Computed values

Compound  Space group  Case  Method  Remark  Result
PdIn (001) surface  P2_13  10.4-Å-thick slab  DFT (r2SCAN)  -  electron work function 4.4 eV
TaCo (110) surface  Cmcm  12.7-Å-thick slab  DFT (r2SCAN)  -  surface energy per unit area 2.8 J/m2
stannite Cu2CdSnS4  I-42m  Pt substituting for Cd, 1 in 4  DFT (LDA)  doubtful: it includes the strain energy of another functional's geometry  substitution energy E_sub 1.7 eV
Mg8Pt2Bi3  Cmmm  neutral V_Bi (11-fold site), supercell of 26 atoms  revTPSS  -  D(E) averaged from about 0.4 eV below to about 0.4 eV above E_F 0.340 states/eV per atom
ordered CdSe0.5Te0.5 (100) surface  P4/nmm  4.2-Å-thick slab  hybrid DFT (HSE06)  -  ionisation energy 5.2 eV
TlSe-type TlInTe2  I4/mcm  (101) surface, 10.8 Å film  rSCAN  -  electron affinity (EA) 4.1 eV
Ta4PdIr11  Ama2  dopants on mutually distant sites  HSE12s  doubtful: it includes the strain energy of another functional's geometry  energy change ΔE on forming the pair from isolated defects 0.004 eV
BaSr2FeO5 (010) surface  Immm  11.7-Å-thick slab  DFT-PBEsol  doubtful  electron work function 3.5 eV